DFT results

[DFT (r2SCAN)] orthorhombic AgCu2Pd2Y (space group Imm2): crystal density = 9.19 g cm⁻³, energy above the convex hull of competing phases = -22 meV atom⁻¹, cohesive energy E_c = 4.32 eV atom⁻¹, Fermi-level density of states = 0.26 per eV per atom
[DFT (PBE)] LuZr3 (space group Pm-3m): crystal density = 7.68 g cm⁻³, energy above the convex hull of competing phases = 79 meV atom⁻¹, cohesive energy E_c = 5.61 eV atom⁻¹, Fermi-level density of states = 1.59 per eV per atom
[DFT (r2SCAN)] monoclinic ordered NiSb1.5P0.5 (space group Pm): crystal density = 7.39 g cm⁻³, energy above the convex hull of competing phases = 83 meV atom⁻¹, cohesive energy E_c = 3.57 eV atom⁻¹, Fermi-level density of states = 0.40 per eV per atom
[DFT (r2SCAN)] orthorhombic Ta4ZrB10 (space group Cmmm): crystal density = 10.97 g cm⁻³, energy above the convex hull of competing phases = 49 meV atom⁻¹, cohesive energy E_c = 7.39 eV atom⁻¹, Fermi-level density of states = 0.28 per eV per atom
[DFT (r2SCAN)] orthorhombic SnCoSc (space group Pnma): crystal density = 6.65 g cm⁻³, energy above the convex hull of competing phases = 22 meV atom⁻¹, cohesive energy E_c = 4.46 eV atom⁻¹
[DFT (r2SCAN)] triclinic Sr15Ba4O19 (space group P-1): crystal density = 5.25 g cm⁻³, energy above the convex hull of competing phases = 20 meV atom⁻¹, cohesive energy E_c = 5.25 eV atom⁻¹
[DFT (r2SCAN)] Heusler TiFe2Sb: crystal density = 8.38 g cm⁻³, cohesive energy E_c = 4.29 eV atom⁻¹, Fermi-level density of states = 0.285 per eV per atom
[r²SCAN+rVV10] trigonal CaO2H2 (space group P-3m1): crystal density = 2.34 g cm⁻³, energy above the convex hull of competing phases = -40 meV atom⁻¹, cohesive energy E_c = 4.57 eV atom⁻¹; vs experiment: density 2.3 g/cm³ (298 K), cohesive energy 2097.9 kJ/mol (298 K, enthalpy of atomisation at 298.15 K)
[DFT (r2SCAN)] orthorhombic RhNdSb (space group Pnma): crystal density = 9.04 g cm⁻³, energy above the convex hull of competing phases = -43 meV atom⁻¹, Fermi-level density of states = 0.59 per eV per atom
[DFT (r2SCAN)] orthorhombic Cu11Sb3 (space group Amm2): crystal density = 9.04 g cm⁻³, energy above the convex hull of competing phases = 86 meV atom⁻¹, cohesive energy E_c = 3.52 eV atom⁻¹, Fermi-level density of states = 0.21 per eV per atom
[DFT (r2SCAN)] half-Heusler ErNiSb (space group F-43m): crystal density = 9.39 g cm⁻³, energy above the convex hull of competing phases = -124 meV atom⁻¹
[DFT (r2SCAN)] triclinic Ga2Pt4Zr4SbHTe (space group P1), spin-unpolarized: crystal density = 10.07 g cm⁻³, cohesive energy E_c = 5.42 eV atom⁻¹
[DFT (PBE)] B1 YAs: crystal density = 5.51 g cm⁻³, energy above the convex hull of competing phases = -373 meV atom⁻¹, cohesive energy E_c = 5.15 eV atom⁻¹, Fermi-level density of states = 0.11 per eV per atom; vs experiment: density 5.59 g/cm³ (cubic), cohesive energy 1043 kJ/mol (heats of formation)
[r²SCAN+rVV10] YBiCl6 (space group Fdd2): crystal density = 3.39 g cm⁻³, cohesive energy E_c = 3.78 eV atom⁻¹
[r²SCAN+rVV10] tetragonal ThPbF8 (space group I-4): crystal density = 6.69 g cm⁻³, energy above the convex hull of competing phases = 73 meV atom⁻¹, cohesive energy E_c = 4.88 eV atom⁻¹
[r²SCAN+rVV10] trigonal Li4TeI2 (space group P-3m1): crystal density = 3.56 g cm⁻³, energy above the convex hull of competing phases = 80 meV atom⁻¹, cohesive energy E_c = 2.90 eV atom⁻¹
[DFT (r2SCAN)] tetragonal Nb3LiO4 (space group P-4m2): crystal density = 6.84 g cm⁻³, energy above the convex hull of competing phases = 540 meV atom⁻¹, cohesive energy E_c = 5.90 eV atom⁻¹, Fermi-level density of states = 0.43 per eV per atom
[DFT (r2SCAN)] cubic PtRaP (space group P2_13): crystal density = 10.11 g cm⁻³, energy above the convex hull of competing phases = 22 meV atom⁻¹, cohesive energy E_c = 4.62 eV atom⁻¹, Fermi-level density of states = 0.31 per eV per atom
[DFT (r2SCAN)] orthorhombic Co2Y2I (space group Cmmm): crystal density = 6.03 g cm⁻³, energy above the convex hull of competing phases = 245 meV atom⁻¹, cohesive energy E_c = 4.14 eV atom⁻¹, Fermi-level density of states = 0.63 per eV per atom
[DFT (r2SCAN)] tetragonal Rh2AcSi2 (space group I4/mmm): crystal density = 8.58 g cm⁻³, cohesive energy E_c = 5.79 eV atom⁻¹, Fermi-level density of states = 0.466 per eV per atom
[DFT (r2SCAN)] trigonal NiW10C10 (space group P3m1): crystal density = 14.93 g cm⁻³, cohesive energy E_c = 7.69 eV atom⁻¹, Fermi-level density of states = 0.147 per eV per atom
[DFT (PBE)] tetragonal AlRe (space group P4/nmm): crystal density = 12.31 g cm⁻³, energy above the convex hull of competing phases = -19 meV atom⁻¹, cohesive energy E_c = 5.93 eV atom⁻¹, Fermi-level density of states = 0.17 per eV per atom
[r²SCAN+rVV10] trigonal ThGeI6 (space group P-31c): crystal density = 5.22 g cm⁻³, energy above the convex hull of competing phases = 5 meV atom⁻¹, cohesive energy E_c = 3.38 eV atom⁻¹
[DFT (r2SCAN)] Ba3PbTb8Pd4O20 (space group I4), no spin: crystal density = 8.70 g cm⁻³